{"formula": "AlAuPtSc", "sg": "F4̄3m, cubic", "xc": "r2SCAN", "D_calc [g/cc]": 11.48, "mean nearest-neighbour distance [angstrom]": 2.793, "lattice parameter along the a axis [angstrom]": 6.451, "Au-site bond length averaged over the 8 nearest neighbours [angstrom]": 2.793}
{"formula": "SnNaBr₃", "sg": "P1, triclinic", "case": "ordering with Cm symmetry, 57% of pairs unlike", "xc": "rev-vdW-DF2", "D_calc [g/cc]": 3.953, "mean nearest-neighbour distance [angstrom]": 2.869}
{"formula": "Bi₂MnCa₃O₉", "sg": "P3̄m1, trigonal", "xc": "r2SCAN", "D_calc [g/cc]": 5.924, "mean nearest-neighbour distance [angstrom]": 2.121, "lattice parameter along the a axis [angstrom]": 5.688, "lattice parameter c [angstrom]": 7.375, "Ca-site bond length averaged over the 12 nearest neighbours [angstrom]": 2.906}
{"formula": "C₁₈H₁₀Te₂", "sg": "P2₁/c, monoclinic", "xc": "r2SCAN+D3(BJ)", "D_calc [g/cc]": 2.325, "mean nearest-neighbour distance [angstrom]": 1.232, "lattice parameter along the a axis [angstrom]": 8.539, "b-axis length [angstrom]": 6.495, "lattice parameter c [angstrom]": 14.22, "angle between the a and c axes of the conventional cell [deg]": 119.3}
{"formula": "Hg₄Mg₄TeSSe₆", "sg": "Cm, monoclinic", "xc": "PBEsol", "D_calc [g/cc]": 5.724, "mean nearest-neighbour distance [angstrom]": 2.592, "lattice parameter along the a axis [angstrom]": 27.92, "b-axis length [angstrom]": 4.301, "lattice parameter c [angstrom]": 7.436, "angle between the a and c axes of the conventional cell [deg]": 94.99}
{"formula": "Cd₄OTe₃", "sg": "P3m1, trigonal", "xc": "r2SCAN", "D_calc [g/cc]": 5.828, "mean nearest-neighbour distance [angstrom]": 2.598, "lattice parameter along the a axis [angstrom]": 4.425, "lattice parameter c [angstrom]": 14.26, "O-site bond length averaged over the 4 nearest neighbours [angstrom]": 2.467}
{"formula": "Cs2AgCuTe2", "sg": "P-6m2", "xc": "PBEsol", "D_calc [g/cc]": 5.567, "mean nearest-neighbour distance [angstrom]": 3.062, "lattice parameter along the a axis [angstrom]": 4.618, "lattice parameter c [angstrom]": 11.18, "Cs-site bond length averaged over the 12 nearest neighbours [angstrom]": 3.863}
{"formula": "Zn₂Sn₂SeTe₃", "sg": "Cmmm, orthorhombic", "xc": "r2SCAN", "D_calc [g/cc]": 6.449, "mean nearest-neighbour distance [angstrom]": 2.924, "lattice parameter along the a axis [angstrom]": 8.372, "b-axis length [angstrom]": 12.18, "lattice parameter c [angstrom]": 4.193, "Zn-site bond length averaged over the 6 nearest neighbours [angstrom]": 2.991}
{"formula": "CsMg2Hg2As3", "sg": "Pmmm", "xc": "r2SCAN", "D_calc [g/cc]": 6.112, "mean nearest-neighbour distance [angstrom]": 2.836, "lattice parameter along the a axis [angstrom]": 4.463, "b-axis length [angstrom]": 4.485, "lattice parameter c [angstrom]": 10.96, "Hg-site bond length averaged over the 4 nearest neighbours [angstrom]": 2.765}
{"formula": "Hg₄SnS₂Te₃", "sg": "I4mm, tetragonal", "xc": "r2SCAN", "D_calc [g/cc]": 8.495, "mean nearest-neighbour distance [angstrom]": 2.745, "lattice parameter along the a axis [angstrom]": 4.256, "lattice parameter c [angstrom]": 29.52, "average Hg-site bond length (first coordination sphere) [angstrom]": 2.997}
{"formula": "IrZrSi", "sg": "P6̄2m, hexagonal", "xc": "r2SCAN", "D_calc [g/cc]": 10.78, "mean nearest-neighbour distance [angstrom]": 2.578, "lattice parameter along the a axis [angstrom]": 6.463, "lattice parameter c [angstrom]": 3.978, "Zr-site bond length averaged over the 15 nearest neighbours [angstrom]": 3.028}
{"formula": "TaHgAgLiTe₄", "sg": "P222, orthorhombic", "xc": "r2SCAN", "D_calc [g/cc]": 5.433, "mean nearest-neighbour distance [angstrom]": 2.730, "lattice parameter along the a axis [angstrom]": 6.171, "b-axis length [angstrom]": 6.622, "lattice parameter c [angstrom]": 7.530, "Hg-site bond length averaged over the 4 nearest neighbours [angstrom]": 2.982}
{"formula": "IrFeAs", "sg": "P6̄2m, hexagonal", "xc": "PBEsol", "D_calc [g/cc]": 12.70, "mean nearest-neighbour distance [angstrom]": 2.401, "lattice parameter along the a axis [angstrom]": 6.290, "lattice parameter c [angstrom]": 3.698, "Ir-site bond length averaged over the 12 nearest neighbours [angstrom]": 2.712}
{"formula": "Pd₂VGe", "sg": "I4/mmm, tetragonal", "xc": "PBEsol", "remark": "not the ground state", "D_calc [g/cc]": 9.871, "mean nearest-neighbour distance [angstrom]": 2.706, "lattice parameter along the a axis [angstrom]": 3.827, "lattice parameter c [angstrom]": 7.728, "Pd-site bond length averaged over the 12 nearest neighbours [angstrom]": 2.715}
{"formula": "InScB₂N₄", "sg": "P4/mmm, tetragonal", "xc": "r2SCAN", "D_calc [g/cc]": 5.087, "mean nearest-neighbour distance [angstrom]": 2.117, "lattice parameter along the a axis [angstrom]": 4.278, "lattice parameter c [angstrom]": 4.234, "B-site bond length averaged over the 6 nearest neighbours [angstrom]": 2.132}
{"formula": "Au₂Ag₉Mn", "sg": "P4/mmm, tetragonal", "xc": "PBEsol", "D_calc [g/cc]": 11.89, "mean nearest-neighbour distance [angstrom]": 2.843, "lattice parameter along the a axis [angstrom]": 4.042, "lattice parameter c [angstrom]": 12.13, "Ag-site bond length averaged over the 12 nearest neighbours [angstrom]": 2.859}